surface reaction Al(C2H5)(ads) + H(ads) → Al(ads) + C2H6(ads) on Al-terminated NiAl(100)
functional: r²SCAN+rVV10//rev-vdW-DF2
remark: this method puts whole depositions too far uphill
reaction energy for separately adsorbed reactants and products: 0.37 eV